Calculated properties

* Y5Ag2In (#140), neutral vacant In site, supercell size: 32 atoms: HSE06 hybrid DFT density of states within about 0.4 eV of the Fermi level 0.893 states/eV per atom
* Ta3Pt4, (110)-oriented slab, ~7 Å thick, outermost Ta replaced by Mo: r2SCAN meta-GGA net magnetic moment 0.17 μB per atom
* (110)-oriented LiMoOsAl surface (#216), 8.5 Å thick layer: vdW-DF-cx (remark: doubtful: it includes the strain energy of another functional's geometry) surface energy 2.65 J/m²
* K2PtAs2 (#15): r2SCAN meta-GGA calculated widest gap near the Fermi level 0.521 eV, calculated gap between filled and empty levels 0.521 eV
* (010)-oriented Cs2PbSbH surface (#11), 7.0 Å thick layer: rMS-RPBEl ionization potential 2.89 eV
* Nb3Rh (Pm-3n), Ni substituting for Rh, 1 in 8: PET-OMat-S (machine-learned potential) substitution energy 0.93 eV
* (110)-oriented Mg4Ag5Sn surface (#123), 9.6 Å thick layer: r2SCAN meta-GGA mean distance to the nearest neighbour 2.830 Å, distance between the film's outermost nuclei 7.645 Å, shortest distance between two atoms 2.780 Å
* LaScAl4 (#216): GGA-PBEsol density of states within about 0.4 eV of the Fermi level 0.616 states/eV per atom